Crystal  Case  Functional  Remark  E_ads of the unreacted molecule (negative = bound) [eV]  Energy of reaction, from isolated reactants to product [eV]
unpassivated Si(111)-2×2 surface with silicon adatoms  reaction BH3(g) → BH2* + H* (dissociative adsorption; BH2 goes to the Si rest atom and H to the Si adatom) at an adatom and the nearest rest atom (bare Si and bare Si), 1.54 nm² slab cell  RPBE//r²SCAN+rVV10  not checked against measurements  -1.21  -1.23